First-principles data

[rev-vdW-DF2//r2SCAN+rVV10] amorphous Al2O3 with 7.2 OH/nm², reaction O-H* + Hf(NMe2)4 → O-Hf(NMe2)3* + HNMe2 (Hf(NMe2)4 = tetrakis(dimethylamido)hafnium) at a full inhibitor layer of bis(dimethylamino)dimethylsilane (bound by SiMe2(NMe2)2 + H* → SiC4H12N* + C2H7N; 1.8 per nm²), less one molecule per cell,, 1.11 nm² surface unit cell (remark: not checked against measurements; one patch of a glass that a learned potential made; other bonds change too; the slab has a lower form): E(adsorbed products) − E(separated reactants) = -2.99 eV, E(separated products) − E(separated reactants) = -1.47 eV